A sheet of Ge2S3Se was studied in HSEsol (remark: doubtful: the step to a band edge, which was taken from another method's bands, may not hold here), where its calculated band gap equals 0.80 eV.